Calculated properties

HSE run on CN₄Si₂ (space group No. 41), bismuth dopant on a carbon site (BiC) (remark: this method missed its lab check on levels) finished: 300 K emission peak width (FWHM) for capture of a CBM electron by the 0 charge state = 0.62 eV
r2SCAN on HSE06 geometries run on monoclinic O₂Zr, pair made of a hafnium dopant on a zirconium site and an oxygen self-interstitial (Hf_Zr–Oᵢ), charge -1, spin 1/2, about C1 symmetry, nucleus: Zr with 8 O at 2.07 to 2.36 Å, 2.21 Å from the atom with the most spin (remark: this charge is never the stable one; the isotropic part is numerically unsure by about 3 MHz; the isotropic part lacks core polarization; in a test radical the isotropic part was over 25% off the all-electron value) finished: isotropic ⁹¹Zr HFCC = 11.1 MHz
r2SCAN+rVV10 run on a 3-atom Bi cluster on β-Si3N4(10-10) with 4.5 NH2 and 4.5 NH per nm², lowest flat-lying form finished: shortest Bi-Bi bond length in the cluster = 2.92 Å, shortest distance to a surface N atom = 2.51 Å, net Bader charge of the cluster = -0.04 e, sum of the Hirshfeld spin moments of the cluster atoms = 0.9 μB, adhesion energy of the cluster to the support, without cluster relaxation energy (positive = attractive) = 1.08 eV
rev-vdW-DF2//r2SCAN+rVV10 run on freestanding WS₂ monolayer with adsorbed Si₂Cl₆, molecular adsorbate, areal density 0.72 nm⁻² (remark: not checked against measurements) finished: adsorption energy E_ads (negative = exothermic) = -0.46 eV
PBEsol ΔSCF on r2SCAN+rVV10 geometries run on bare zinc-blende ZnS(110), O atom (bonded to H and C; donating an H bond to O) of intact adsorbed acetylacetone (enol), θ = 0.82 nm⁻² (remark: its lab check passed, but had no case like this) finished: BE(O 1s) relative to E_vac of the surface prior to adsorption (single-line experimental calibration) = 539.15 eV
optB88-vdW on rev-vdW-DF2 geometries run on clean MgO(100), ordered monolayer of the phosphonic acid C4H11O3P (R-PO(OH)2 → RPO3H* + H*, R = butyl, H* on a surface anion), 2-molecule cell, 4.55 molecules/nm² (remark: not checked against measurements; protons moved, so the layer isn't quite the equation's product; the molecules pull a cation off the surface, and may etch it) finished: reaction energy per molecule relative to the uncoated surface and gas-phase molecules (negative = favorable) = -3.12 eV
r²SCAN run on antipolar orthorhombic (Pbca) ZrO₂ doped with 12.5 cat.% Gd, charge-compensated by oxygen vacancies on 3.12% of the O sites, in-plane cell vectors of the polar phase's (001) plane scaled by -2% biaxial strain, own orientation of lowest energy, one special quasi-random Zr₂₈Gd₄O₆₂ cell (remark: not checked against measurements) finished: pseudocubic short-axis length = 5.019 Å, length of the middle pseudocubic axis = 5.203 Å, length of the longest pseudocubic cell edge = 5.321 Å
r²SCAN run on InGaZnO₄ in the amorphous phase, In atom (with a share of the trapped electrons; neighbours O at 2.17, 2.18, 2.23 and 2.28 Å; nearest metal In at 2.90 Å; 1.86 Å from the defect) at an O vacancy holding one H (charge -1; as H on metal; the missing O was bonded to 2 In and 1 Zn; nearest metals In at 1.8 Å, In at 1.9 Å, Zn at 2.2 Å, Ga at 2.8 Å and Ga at 3.0 Å) (remark: a learned potential made the glass; the structure isn't a minimum in HSE06; it may ionize in a larger cell; metals trap two of the electrons, and in HSE06 such forms are almost never as stable as charge +1) finished: s-electron gain inside the atomic sphere vs. the same atom with no defect = 0.09
r²SCAN run on an extra Ru atom in amorphous sp²-bonded BN, charge 0, mean over cells (remark: the glass is a bond-switching model) finished: QTAIM charge of Ru at the transition state of migration = 0.54 e, net spin moment at the transition state of migration = 1.3 μB, nearest-neighbour distance of Ru at the migration saddle point = 2.05 Å, elastic strain energy of the glass network at the migration transition state = 0.57 eV
PBEsol on HSE06 geometries run on ordered Hf₀.₅Zr₀.₅O₂ (space group No. 7), pair made of a carbon dopant on an oxygen site and a magnesium dopant on a hafnium site (CO–MgHf), polar orthorhombic phase, Hf and Zr in alternate (001) planes, charge -1, spin 1/2, on the O site with 2 Hf and 1 Zr at a mean 2.11 Å, about C1 symmetry, nucleus: O with 1 C at 1.40 Å, 1 Mg at 2.01 Å and 1 Zr at 2.14 Å, 1.4 Å from the atom with the most spin finished: isotropic hyperfine parameter a for ¹⁷O = -7.20 MHz, ¹⁷O dipolar hyperfine coupling T (A∥ = a_iso + 2T) = -21.5 MHz, quadrupolar coupling constant χ of oxygen-17 = -6.85 MHz, Voronoi spin population of the atom = 0.132 electrons
LDA on r2SCAN+rVV10 geometries run on 6-cation-layer (100) free-standing slab of GaN in the body-centred tetragonal (P42/mnm) phase, orientation referred to a 5.5 Å × 5.5 Å × 3.2 Å cell, 2×1 periodic cell, after adsorption of 4 H₂O per 35 Å² on each face (remark: not checked against measurements; sensitive to the arrangement of H) finished: unsigned vacuum potential jump ΔV_vac between opposite faces = 0.00 eV
rev-vdW-DF2 run on bare Mo(110), band of the bend of SiH bonded to three Mo (the higher in wavenumber of 2 such; 2 modes per cell) at the reacting site after the step Si2H6 → SiH3* + SiH3*, 1.1 nm² cell (remark: not checked against measurements; the product may have lower forms) finished: IR intensity per cell from the dynamic dipole normal to the surface = 0.0 km/mol